Computed values

GGA-PBEsol predicts that diffusion of Ti-site Ge via Ti vacancies in C54 Si2Ti (space group Fddd, no. 70) (path: the lowest for long-range travel along one line) (remark: a rival form or path lies close; it may have changed its form; not checked against measurements) has a migration barrier at -2% biaxial strain in the (001) plane of 3.789 eV. r²SCAN gives Ni hopping between interstitial positions in wurtzite GaN (space group P6_3mc, no. 186) (path: the lowest for long-range travel within one plane, charge +2) (remark: a rival form or path lies close; the supercell may bias an open shell's anisotropy; it may have changed its form; not checked against measurements) a migration barrier at -2% biaxial strain in the (001) plane of 1.584 eV. r²SCAN gives Al hopping between interstitial positions in monoclinic O2Zr (path: the lowest for long-range travel within one plane, charge +3) (remark: it may have changed its form; not checked against measurements) a migration barrier at -2% biaxial strain in the (001) plane of 2.357 eV. r²SCAN predicts that P hopping between interstitial positions in sinoite (N2OSi2) (path: the lowest for long-range travel along one line, charge -1) (remark: a rival form or path lies close; it may have changed its form; not checked against measurements) has a migration barrier at -2% biaxial strain in the (001) plane of 1.350 eV.